[r²SCAN-L] Sr4NiPtCu2P4 [Imm2], (001) plane strained biaxially by +2%: V/N = 21.5 Å³/atom
[MACE-MPA-0 (machine-learned potential)] Ba3Lu2O6 [I4/mmm]: V/N = 18.4 Å³/atom
[SevenNet-l3i5 (machine-learned potential)] K4Br2IClF4 [Amm2]: G_VRH = 5.93 GPa, E_Hill = 15.74 GPa, Poisson's ratio νH in the Hill approximation = 0.327, polycrystalline longitudinal sound velocity = 2.798 km s⁻¹, speed of sound (shear waves, polycrystal) = 1.419 km s⁻¹, Debye temperature from elastic constants = 159.7 K
[GGA-PBEsol] Y4VP2Se [P2/m]: lowest optical-branch frequency at the BZ center (negative for an imaginary mode) = 56.23 cm⁻¹